Simulation summary

LuAP(11-20) in P6_3cm / r²SCAN / ionisation energy 5.92 eV
BiCuCl2F2 in C2/c, (001) surface / r²SCAN / ionisation energy 6.08 eV
Nb(SeO3)F3(0001) in R-3 / r²SCAN+rVV10 / ionisation energy 9.28 eV
MgCl2·2H2O in C2/m, (110) surface / r²SCAN+rVV10 / ionisation energy 7.62 eV
Ba3SnS(100) in Pnma / r²SCAN+rVV10 / ionisation energy 1.84 eV
Bi2OF4(110) in C2/c / r²SCAN+rVV10 / ionisation energy 7.26 eV
Ca2CdO3(131) in C2/m / r²SCAN / ionisation energy 4.48 eV
NbMoO4(100) in P2_1 / r²SCAN / ionisation energy 4.48 eV
Sr3AsN in Pnma, (100) surface / r²SCAN / ionisation energy 1.77 eV
Lu2Zn6Th2O6S7(100) in P-4m2 / r²SCAN / ionisation energy 5.17 eV
InAl3N4(102) in I-42m / r²SCAN / ionisation energy 5.52 eV
LiSrP(10-11) in P6_3/mmc / r²SCAN / ionisation energy 2.57 eV